crystal  case  method  remark  result
elementary step Al(CH3CH(CH2)CH3)2(Me-amd)* → Al(CH3CH(CH2)CH3)(Me-amd)* + CH3CH(CH2)CH3* over CoAl(110) with mixed Al/Co termination  Me-amd: N,N'-dimethylacetamidinate  rev-vdW-DF2  this method missed its lab check; the saddle has no imaginary mode on a rigid slab  energy of the transition state relative to the gas-phase reactant -1.73 eV
reaction Ru(acac)2(CO)2* → Ru(acac)2(CO)* + CO* on Ru(0001) precovered with 1.3 acac per nm²  1.59 nm² cell, acac: acetylacetonate  optB88-vdW//rev-vdW-DF2  the same calculation in rev-vdW-DF2 missed its lab check on clean surfaces' barriers; any barrier to entering the layer is left out  energy of the transition state relative to the gas-phase reactant -2.55 eV
the reaction AlH2I* → AlH2* + I* on Mo(110)  -  optB88-vdW//rev-vdW-DF2  the same calculation in rev-vdW-DF2 missed its lab check  energy of the transition state relative to the gas-phase reactant -3.58 eV
the reaction Si2H6* → 2 SiH3* on Mo/Si-terminated tetragonal MoSi2(110)  -  rev-vdW-DF2  this method missed its lab check; it probably has a faster way to split  energy of the transition state relative to the gas-phase reactant -1.77 eV
reaction Si(CH3)3(N(C(CH3)(NCH3))(CH3))* → Me-amd* + Si(CH3)3* on Ir(111)  Me-amd: N,N'-dimethylacetamidinate  RPBE//rev-vdW-DF2  -  energy of the transition state relative to the gas-phase reactant 1.48 eV
dissociation of adsorbed SiI3CH3 into adsorbed CH3 and SiI3 on Si-terminated C49 TiSi2(021) (lattice parameters a < c < b)  -  RPBE//rev-vdW-DF2  a lower path, on which other bonds change too, may exist; only an estimate, as no saddle converged  energy of the transition state relative to the gas-phase reactant 1.41 eV
the reaction AlH3(N(CH3)3)* → AlH3* + N(CH3)3* on Al-terminated RuAl(100) precovered with 14.9 Al per nm²  1.07 nm² cell  r2SCAN+rVV10//rev-vdW-DF2  the same calculation in rev-vdW-DF2 missed its lab check on clean surfaces' barriers; the barrier may be far too high, as the path may not begin at the reactant's lowest pose; the layer is metastable; only an estimate, as no saddle converged  energy of the transition state relative to the gas-phase reactant -0.56 eV; energy of the transition state less that on the clean surface, both relative to the gas 0.88 eV
fragmentation of the adsorbed aluminum amidinate Al(Me-amd)(C2H5)2 into adsorbed Al(Me-amd)(C2H5) and adsorbed C2H5 on RhAl(110) terminated by a plane of aluminum and rhodium atoms  Me-amd: N,N'-dimethylacetamidinate  RPBE//rev-vdW-DF2  the top lies below the separated reactants or products  energy of the transition state relative to the gas-phase reactant 0.40 eV